Ga-doped layered hexagonal Al0.75Sc0.25N (8.33% of cation sites, layers held flat), pinned to the wurtzite polymorph's (0001) surface mesh, biaxial in-plane strain of -2%, cation disorder from a single Al32Sc12Ga4N48 SQS
functional: PBEsol
remark: not checked against measurements
ΔE vs. wurtzite film: 420.0 meV per formula unit

layered hexagonal (held flat) Al0.67Sc0.33N with La on 16.7% of the cation sites, clamped to the wurtzite phase's (0001) plane at +1% biaxial strain, one quasi-random Al24Sc16La8N48 cell
functional: r²SCAN+rVV10
remark: not checked against measurements
ΔE vs. wurtzite film: 213.1 meV per formula unit

Sc-doped layered hexagonal GaN (16.7% of cation sites, layers held flat), pinned to the wurtzite polymorph's (0001) surface mesh, biaxial in-plane strain of -3%, cation disorder from a single Ga40Sc8N48 SQS
functional: r²SCAN
remark: not checked against measurements
ΔE vs. wurtzite film: 582.0 meV per formula unit

Mg-doped layered hexagonal ZnO (33.3% of cation sites, layers held flat), pinned to the wurtzite polymorph's (0001) surface mesh, biaxial in-plane strain of +1%, cation disorder from a single Zn32Mg16O48 SQS
functional: r²SCAN+rVV10
remark: not checked against measurements
ΔE vs. wurtzite film: 146.3 meV per formula unit

(Ca, Si) co-doped layered hexagonal AlN with 8.33% Ca and 8.33% Si on the cation sites, layers held flat, pinned to the wurtzite polymorph's (0001) surface mesh, biaxial in-plane strain of +2%, cation disorder from a single Al40Ca4Si4N48 SQS
functional: HSE06 on r²SCAN+rVV10 geometries
remark: not checked against measurements
ΔE vs. wurtzite film: 318.9 meV per formula unit

Y-doped layered hexagonal AlN (16.7% of cation sites, layers held flat), pinned to the wurtzite polymorph's (0001) surface mesh, biaxial in-plane strain of 0%, cation disorder from a single Al40Y8N48 SQS
functional: r²SCAN
remark: not checked against measurements
ΔE vs. wurtzite film: 402.1 meV per formula unit

layered hexagonal (held flat) GaN with Y on 8.33% of the cation sites, clamped to the wurtzite phase's (0001) plane at +3% biaxial strain, one quasi-random Ga44Y4N48 cell
functional: HSE06 on r²SCAN+rVV10 geometries
remark: not checked against measurements
ΔE vs. wurtzite film: 381.5 meV per formula unit

B-doped layered hexagonal GaN (16.7% of cation sites, layers held flat), pinned to the wurtzite polymorph's (0001) surface mesh, biaxial in-plane strain of +1%, cation disorder from a single Ga40B8N48 SQS
functional: r²SCAN
remark: not checked against measurements
ΔE vs. wurtzite film: 378.7 meV per formula unit

layered hexagonal (held flat) GaN with B on 8.33% of the cation sites, clamped to the wurtzite phase's (0001) plane at -2% biaxial strain, one quasi-random Ga44B4N48 cell
functional: HSE06 on r²SCAN+rVV10 geometries
remark: not checked against measurements
ΔE vs. wurtzite film: 529.2 meV per formula unit

In-doped layered hexagonal AlN (33.3% of cation sites, layers held flat), pinned to the wurtzite polymorph's (0001) surface mesh, biaxial in-plane strain of -2%, cation disorder from a single Al32In16N48 SQS
functional: HSE06 on r²SCAN+rVV10 geometries
remark: not checked against measurements
ΔE vs. wurtzite film: 643.4 meV per formula unit

La-doped layered hexagonal Al0.75Sc0.25N (8.33% of cation sites, layers held flat), pinned to the wurtzite polymorph's (0001) surface mesh, biaxial in-plane strain of +2%, cation disorder from a single Al32Sc12La4N48 SQS
functional: r²SCAN
remark: not checked against measurements
ΔE vs. wurtzite film: 232.8 meV per formula unit

Sc-doped layered hexagonal GaN (25% of cation sites, layers held flat), pinned to the wurtzite polymorph's (0001) surface mesh, biaxial in-plane strain of +3%, cation disorder from a single Ga36Sc12N48 SQS
functional: r²SCAN+rVV10
remark: not checked against measurements
ΔE vs. wurtzite film: 237.3 meV per formula unit